Calculated properties

Compound & System & Method & Remark & Calculated mean energy of the minority-spin impurity band in the gap (above the valence band edge) [eV] & Calculated bottom of the minority-spin impurity band in the gap (above the valence band edge) [eV] & Calculated top of the minority-spin impurity band in the gap (above the valence band edge) [eV] & Filling of the minority-spin impurity band in the gap [%] & Share on O of the minority-spin impurity band in the gap [%] & Share on O's neighbors of the minority-spin impurity band in the gap [%] \\
\hline
BAs (F-43m) with O on 6.25% of the As sites (2.3×10²¹ cm⁻³) & periodic array of neutral dopants, at the undoped r2SCAN lattice, site symmetry mm2, no spin-orbit coupling & HSE06 on r²SCAN geometries & not checked against measurements; the valence band edge is ill-defined & 1.52 & 1.14 & 1.70 & 0.0 & 5 & 45 \\